First-principles data

With DFT-r2SCAN, we obtain for CuTa2Se4 (space group Pmn21) a V/N of 20.5 Å³ per atom.